[HSE06] FrRb2TaTe4 (I-42m): volume per atom = 47 A^3/atom
[LDA] Hf₂Ge (I4/mcm), (101) facet, d_slab = 8.2 Å (remark: doubtful: it includes the strain energy of another functional's geometry): specific surface energy = 2.4 J/m^2
[HLE16] SnGeO3 (P21/c), Sb substituting for Ge, 1 in 8 (remark: doubtful): M_tot per cell = 0.996 μB
[optPBE-vdW] BaMgGa (P4/nmm), point defect Sn_Ga, site fraction 1/8: substitution energy E_sub = -0.7 eV